Calculated properties

## protonolysis reaction HfF4(g) + CH3SH(g) → Hf(CH3S)F3(g) + HF(g)
ωB97X-D3(BJ) results
Hf-S bond length in the first product (bond formed by the reaction): 2.40 angstrom
Mayer bond order (MBO) of the newly formed Hf–S bond in the first product: 1.11
Hirshfeld stockholder charge on the first product's hafnium atom: 0.87 e
new H–F bond length in the second product: 0.93 angstrom
Mayer bond order (MBO) of the newly formed H–F bond in the second product: 0.97